When a (1 1 1)-oriented Pd2P surface (space group Fm-3m, no. 225) (t_film = 16.3 Å) is calculated with PET-OMat-S (machine-learned potential), the surface energy per unit area is 0.59 J m⁻².
When a (11-20)-oriented Ti2TaCu6 surface (space group P6/mmm, no. 191) (t_film = 10.9 Å) is calculated with PET-MAD-S 1.6 (machine-learned potential), the surface energy per unit area is 2.24 J m⁻².
When a (11-20)-oriented LuTeH surface (space group P-6m2, no. 187) (t_film = 7.7 Å) is calculated with HISS (remark: doubtful: it includes the strain energy of another functional's geometry), the surface energy per unit area is 0.71 J m⁻².
We ran GGA-PBEsol on a (1 0 0)-oriented Cs2PbCl2Br2 surface (space group I4/mmm, no. 139) (t_film = 5.6 Å) and found that its surface energy per unit area is 0.10 J m⁻².
When a (0 1 0)-oriented Pb3CdSeTe3 surface (space group Amm2, no. 38) (t_film = 22.0 Å) is calculated with HSE (remark: doubtful: the cell's symmetry or starting geometry may have kept it from a lower structure), the surface energy per unit area is 0.35 J m⁻².
When a (1 1 0)-oriented Pd2AuZn surface (space group Fm-3m, no. 225) (t_film = 8.8 Å) is calculated with GGA-PBEsol, the surface energy per unit area is 1.37 J m⁻².
When a (0 0 1)-oriented Nb6Mo5Ge surface (space group Immm, no. 71) (t_film = 20.3 Å) is calculated with PET-OMat-S (machine-learned potential), the surface energy per unit area is 2.68 J m⁻².
When a (1 0 0)-oriented SrMg2PtIn surface (space group I4mm, no. 107) (t_film = 8.7 Å) is calculated with r2SCAN+SOC (remark: doubtful: it includes the strain energy of another functional's geometry), the surface energy per unit area is 0.85 J m⁻².
When a (1 0 0)-oriented Fr4OCl2 surface (space group I4/mmm, no. 139) (t_film = 14.5 Å) is calculated with BLYP (remark: doubtful: it includes the strain energy of another functional's geometry), the surface energy per unit area is 0.04 J m⁻².
When a (1 1 0)-oriented Fe2Co2Ni surface (space group I4mm, no. 107) (t_film = 6.9 Å) is calculated with PET-OMat-S (machine-learned potential), the surface energy per unit area is 2.46 J m⁻².
We ran optB86b-vdW on a (0 1 0)-oriented YB2C surface (space group Pbam, no. 55) (t_film = 13.6 Å) (remark: doubtful: it includes the strain energy of another functional's geometry) and found that its surface energy per unit area is 2.98 J m⁻².
When the (001) surface of Pb2SO4F2 (space group C2/c) (8.2 Å film) is calculated with GGA-PBEsol, the surface energy per unit area is 0.27 J m⁻².